pyrite-type ruthenium ditelluride, element: Te by PBEsol, harmonic → root-mean-square displacement of Te along one axis at 298 K by PBEsol 0.061 Å